Calculated properties

HfTa2AlC4 [P1] was studied in optB88-vdW, where its density of states within about 0.4 eV of the Fermi level equals 0.182 states/eV per atom.
Within DFT-PBEsol, Ti5Al3C [P63/mcm] is found to have a density of states within about 0.4 eV of the Fermi level of 0.884 states/eV per atom.
Y3ScPt4Ag4 [Cm] (+3.6% uniaxial strain along [100], other dimensions held) was studied in r2SCAN+SOC, where its density of states within about 0.4 eV of the Fermi level equals 0.449 states/eV per atom.
Hf3Ti3Ru4Ir2 [P4/mmm] was studied in DFT-PBEsol, where its density of states within about 0.4 eV of the Fermi level equals 0.707 states/eV per atom, its shear modulus (Hill average) equals 87.08 GPa, its Young's modulus (Hill average) equals 231.2 GPa, its elastic constant C11 equals 343.9 GPa, its elastic constant C12 equals 161.6 GPa and its elastic constant C13 equals 156.3 GPa.
Within hybrid DFT (HSE06), Ni12AlSi3 [P4/mmm] (+4.5% strain along [001], no Poisson relaxation) is found to have a density of states within about 0.4 eV of the Fermi level of 0.530 states/eV per atom, an energy relative to the unstrained cell of 17.95 meV/atom and a uniaxial stress, positive in tension of 12.02 GPa.
WMo3P6Sb2 [Cm] was studied in DFT-PBEsol, where its density of states within about 0.4 eV of the Fermi level equals 0.222 states/eV per atom.
CoNiSi4 [Pmmn] ((100) in-plane biaxial strain of +3%, no out-of-plane cell relaxation) was studied in LAK, where its density of states within about 0.4 eV of the Fermi level equals 0.197 states/eV per atom.
Within DFT (LDA), Mn2PdAu3 [Cmmm] is found to have a density of states within about 0.4 eV of the Fermi level of 0.544 states/eV per atom and a largest spin moment on one atom of 3.937 μB.
Ge5Se5S [Cm] was studied in DFT-PBEsol, where its density of states within about 0.4 eV of the Fermi level equals 0.398 states/eV per atom.
Within rev-vdW-DF2, ZrCrNi4Te6 [Pm] (using the ZrTiNi4Te6 cell parameters) is found to have a density of states within about 0.4 eV of the Fermi level of 0.778 states/eV per atom, a spin polarisation near the Fermi level of 11.17 % and a largest spin moment on one atom of 2.107 μB.
Within DFT (r2SCAN), ScAg2O4 [I4_1/a] (+0.75% uniaxial deformation along [001]) (remark: doubtful: the average over energy may be far from the value at the Fermi level itself, and can even change the other way) is found to have a density of states within about 0.4 eV of the Fermi level of 0.508 states/eV per atom.
Within hybrid DFT (HSE06), CrTa4NbB6 [P2/m] is found to have a density of states within about 0.4 eV of the Fermi level of 0.207 states/eV per atom.
Within DFT-PBEsol, Ag2CrO2 [P-3m1] (parallel spin alignment) is found to have a density of states within about 0.4 eV of the Fermi level of 0.422 states/eV per atom, a spin polarisation near the Fermi level of 85.67 % and a largest spin moment on one atom of 2.551 μB.
Ti3AlN2 MAX phase was studied in DFT-PBEsol, where its density of states within about 0.4 eV of the Fermi level equals 0.450 states/eV per atom, its shear modulus (Hill average) equals 135.3 GPa, its Young's modulus (Hill average) equals 327.8 GPa, its elastic constant C11 equals 362.5 GPa, its elastic constant C12 equals 86.37 GPa and its elastic constant C13 equals 116.7 GPa.
Within DFT-PBEsol, Ni9ZnSb2 [P4/mmm] is found to have a density of states within about 0.4 eV of the Fermi level of 0.827 states/eV per atom, a spin polarisation near the Fermi level of -7.16 % and a largest spin moment on one atom of 0.179 μB.
TaSn2PtS8 [P2/m] was studied in hybrid DFT (HSE06) (remark: doubtful: the average over energy may be far from the value at the Fermi level itself, and can even change the other way), where its density of states within about 0.4 eV of the Fermi level equals 0.171 states/eV per atom.